Calculations on Co3Ni2 (space group R-3m) with PBEsol+DMFT yield a maximum dynamically screened moment of a d shell in the paramagnetic state of 0.758 Bohr magnetons, an instantaneous d-shell moment (maximum over sites) of 1.616 Bohr magnetons and a m*/m_band of 2.106.
Calculations on a sheet of TiMo4S8Se2 (space group Cm) (2 layers) with DFT-r2SCAN yield a DOS within ~0.2 eV of EF of 0.294 states/eV per atom.
With DFT-HSE06, we obtain for the (11-20) surface of KTlCl2 (space group R3m) (8.7 Å film) a mean NN distance of 2.999 Å, a height difference between the highest and lowest nuclei in the film of 6.796 Å and a shortest nearest-neighbor distance of 2.877 Å.
Calculations on a sheet of HfVS2Se2 (space group C2/m) (2 layers) with MVS yield a WF of 6.23 eV.
Calculations on a neutral copper-on-chromium antisite defect in CrCu4Se4 (space group I-42m) (36-atom host supercell) with DFT-HSE06 yield a net magnetic moment of the simulation cell (spin only) of 4.769 Bohr magnetons and a largest single-site spin moment (m_max) of 3.156 Bohr magnetons.
With BEEF-vdW, we obtain for the (001) surface of CaGa2Al (space group Pnma) (16.7 Å film) a WF of 3.92 eV.
With HISS, we obtain for the (100) face of Al4Mo (space group I4/m) (13.1-Å-thick slab) a computed VBM–CBM gap of 0.00 eV.
With optB88-vdW, we obtain for PtCo2Rh (space group I-4m2) a DOS within ~0.2 eV of EF of 1.558 states/eV per atom, an average Fermi velocity of 2.414 10⁵ m/s, a spin polarisation of the electronic states near the Fermi level of -19.29 % and a largest single-site spin moment (m_max) of 1.747 Bohr magnetons.